Simulation summary

1. CO2 [P42/mnm, tetragonal], at 4 GPa: GGA-PBEsol crystal density 2.997 g cm⁻³, ⟨dNN⟩ 1.460 Å, shortest C nearest-neighbor distance 1.460 Å [measured: CO2 (solid, Pa-3) at ambient pressure: density = 1564 kg/m³ (194.75 K, solid at sublimation point)]
2. Sn3Si [P3m1]: GGA-PBEsol crystal density 5.203 g cm⁻³, ⟨dNN⟩ 2.654 Å, a-axis length 4.413 Å, lattice constant c 14.54 Å, avg. NN distance at the Sn site (4 neighbors) 2.735 Å
3. P2S3 [Pnma, orthorhombic]: PBE+D3(BJ) crystal density 2.724 g cm⁻³, ⟨dNN⟩ 2.149 Å, a-axis length 10.68 Å, length of lattice vector b 3.338 Å, lattice constant c 10.82 Å, first-shell ⟨d⟩ at the S site 2.312 Å
4. Ti2SnPb3O9 [P4/mmm, tetragonal]: GGA-PBE crystal density 8.327 g cm⁻³, ⟨dNN⟩ 2.150 Å, a-axis length 4.032 Å, lattice constant c 12.02 Å, avg. NN distance at the Sn site (6 neighbors) 2.046 Å
5. PtZrS4 [C2/m, monoclinic]: PBE+D3(BJ) crystal density 5.652 g cm⁻³, ⟨dNN⟩ 2.443 Å, a-axis length 11.42 Å, length of lattice vector b 13.89 Å, lattice constant c 8.324 Å, lattice angle β of the conventional cell 132.5 °
6. ZrSiO4 [Cm, monoclinic]: r²SCAN crystal density 2.172 g cm⁻³, ⟨dNN⟩ 1.676 Å, a-axis length 10.10 Å, length of lattice vector b 5.831 Å, lattice constant c 5.831 Å, lattice angle β of the conventional cell 125.3 ° [measured: ZrSiO4 (zircon, I41/amd): density = 4.7 g/cm³ (298 K)]
7. Zn2MgO3 [P3m1, trigonal]: GGA-PBEsol crystal density 4.741 g cm⁻³, ⟨dNN⟩ 1.971 Å, a-axis length 3.231 Å, lattice constant c 7.868 Å, avg. NN distance at the O site (4 neighbors) 1.975 Å
8. Nb2MoCN2 [P-6m2, hexagonal]: GGA-PBEsol crystal density 8.427 g cm⁻³, ⟨dNN⟩ 2.185 Å, a-axis length 2.932 Å, lattice constant c 8.519 Å, avg. NN distance at the Mo site (6 neighbors) 2.160 Å